DFT results

compound & system & method & remark & reaction energy for infinitely separated reactants and products [eV] \\
\hline
silicon dangling bond backed by one germanium, one oxygen and one silicon atom near the interface of HfO$_{2}$/SiO$_{2}$ on Si$_{0.5}$Ge$_{0.5}$(001) strained to the silicon lattice & 0.7 Å into the Si0.5Ge0.5 from interface 1, the upper (001) face of Si0.5Ge0.5 against SiO2, total charge 0, reaction: Si• + HF → Si-F + H & r2SCAN+rVV10 & one path at one site in one model; not checked against measurements & -0.23 \\